3C-SiC (space group F-43m, cubic), Cl-on-C substitution, charge +1, no free-carrier scattering, 1e20 defects/cm³
functional: PBEsol (partly with r2SCAN force constants) + T-matrix and Boltzmann transport
remark: the same calculation in r2SCAN missed its lab check on dopants that give free carriers; may not be converged in the phonon mesh; from a small supercell, whose images affect the defect strongly
lattice thermal conductivity at 300 K (with only the defect's mass change): 350 W/(m K)

alpha-Al2O3 (space group R-3c), Ga on Al's site, charge -2, Ga relaxed off the site, no free-carrier scattering, 1e20 defects/cm³
functional: r2SCAN + T-matrix and Boltzmann transport
remark: this method missed its lab check on dopants that give free carriers; the defect's scattering is probably a little low; may not be converged in the phonon mesh
lattice thermal conductivity at 300 K (perpendicular to c): 26.6 W/(m K)
lattice thermal conductivity at 300 K (along c): 27.0 W/(m K)

zinc-blende BP, F-on-P substitution, charge +1, 1 unpaired electron, F relaxed off the site, no free-carrier scattering, 1e20 defects/cm³
functional: HSE06 (partly with r2SCAN force constants) + T-matrix and Boltzmann transport
remark: the same calculation in r2SCAN missed its lab check on dopants that give free carriers; leaves out scattering by the defect's spin or reorientation; from a small supercell, whose images affect the defect strongly
lattice thermal conductivity at 300 K (free paths limited by boundaries to 20 nm): 24.4 W/(m K)
lattice thermal conductivity at 300 K (free paths limited by boundaries to 100 nm): 47.6 W/(m K)
lattice thermal conductivity at 300 K (free paths limited by boundaries to 1000 nm): 73.8 W/(m K)

monoclinic Ga2O3, Ti-on-Ga substitution, octahedral Ga site, charge +1, no free-carrier scattering, 1e20 defects/cm³, averaged over directions
functional: r2SCAN + T-matrix and Boltzmann transport
remark: this method missed its lab check on dopants that give free carriers; the change in the bonds probably reaches beyond the atoms calculated
lattice thermal conductivity at 300 K (with only the defect's mass change): 18.5 W/(m K)

AlAs, O-on-As substitution, charge +1, O relaxed off the site, no free-carrier scattering, 1e20 defects/cm³
functional: r2SCAN + T-matrix and Boltzmann transport
remark: this method missed its lab check on dopants that give free carriers; the defect's scattering is probably a little low
lattice thermal conductivity at 300 K (with only the defect's force-constant change): 32.8 W/(m K)

tetragonal GeO2, C-on-O substitution, neutral, averaged over directions
functional: r2SCAN + T-matrix and Boltzmann transport
remark: this method missed its lab check; the change in the bonds probably reaches beyond the atoms calculated
lattice thermal conductivity at 300 K (1e17 defects/cm³): 53.5 W/(m K)
lattice thermal conductivity at 300 K (1e18 defects/cm³): 53.4 W/(m K)
lattice thermal conductivity at 300 K (1e19 defects/cm³): 52.6 W/(m K)
lattice thermal conductivity at 300 K (1e20 defects/cm³): 46.3 W/(m K)
lattice thermal conductivity at 300 K (1e21 defects/cm³): 27.4 W/(m K)

GaN, W-on-Ga substitution, charge +3, no free-carrier scattering, 1e20 defects/cm³
functional: PBEsol (partly with r2SCAN force constants) + T-matrix and Boltzmann transport
remark: the same calculation in r2SCAN missed its lab check on dopants that give free carriers; the defect's scattering is probably a little low; from a small supercell, whose images affect the defect strongly
lattice thermal conductivity at 300 K (perpendicular to c): 86.2 W/(m K)
lattice thermal conductivity at 300 K (along c): 79.4 W/(m K)

diamond (C), substitutional Ca impurity, charge -2, no free-carrier scattering, 1e20 defects/cm³
functional: r2SCAN + T-matrix and Boltzmann transport
remark: this method missed its lab check on dopants that give free carriers
lattice thermal conductivity at 300 K (with only the defect's mass change): 808 W/(m K)
lattice thermal conductivity at 300 K (with only the defect's force-constant change): 503 W/(m K)

zinc-blende GeSi (space group F-43m), Fe on Ge's site, ordered model, charge -1, 1 unpaired electron, no free-carrier scattering, 1e20 defects/cm³
functional: PBEsol (partly with r2SCAN force constants) + T-matrix and Boltzmann transport
remark: the same calculation in r2SCAN missed its lab check on dopants that give free carriers; leaves out scattering by the defect's spin or reorientation; rough, as its electronic state depends on the k-points; the real, disordered material conducts heat much less well
lattice thermal conductivity at 300 K (free paths limited by boundaries to 20 nm): 7.23 W/(m K)
lattice thermal conductivity at 300 K (free paths limited by boundaries to 100 nm): 14.0 W/(m K)
lattice thermal conductivity at 300 K (free paths limited by boundaries to 1000 nm): 20.9 W/(m K)

AlN, B-on-N substitution, charge -2, no free-carrier scattering, 1e20 defects/cm³, averaged over directions
functional: r2SCAN + T-matrix and Boltzmann transport
remark: this method missed its lab check on dopants that give free carriers; the defect's scattering is probably a little low; the change in the bonds probably reaches beyond the atoms calculated
lattice thermal conductivity at 300 K (with only the defect's force-constant change): 185 W/(m K)

MgO, As in an interstitial position, charge +3, no free-carrier scattering
functional: HSE06 (partly with r2SCAN force constants) + T-matrix and Boltzmann transport
remark: the same calculation in r2SCAN missed its lab check on dopants that give free carriers; the defect's scattering is probably a little low
lattice thermal conductivity at 300 K (1e17 defects/cm³): 54.8 W/(m K)
lattice thermal conductivity at 300 K (1e18 defects/cm³): 54.2 W/(m K)
lattice thermal conductivity at 300 K (1e19 defects/cm³): 49.2 W/(m K)
lattice thermal conductivity at 300 K (1e20 defects/cm³): 29.3 W/(m K)
lattice thermal conductivity at 300 K (1e21 defects/cm³): 10.7 W/(m K)

ZnInGaO4 (space group R3m), W on Ga's site, ordered model, charge +3, no free-carrier scattering, averaged over directions
functional: HSE06 (partly with r2SCAN force constants) + T-matrix and Boltzmann transport
remark: the same calculation in r2SCAN missed its lab check on dopants that give free carriers; the defect's scattering is probably a little low; the real, disordered material conducts heat much less well
lattice thermal conductivity at 300 K (1e17 defects/cm³): 25.4 W/(m K)
lattice thermal conductivity at 300 K (1e18 defects/cm³): 25.2 W/(m K)
lattice thermal conductivity at 300 K (1e19 defects/cm³): 24.0 W/(m K)
lattice thermal conductivity at 300 K (1e20 defects/cm³): 17.8 W/(m K)
lattice thermal conductivity at 300 K (1e21 defects/cm³): 8.91 W/(m K)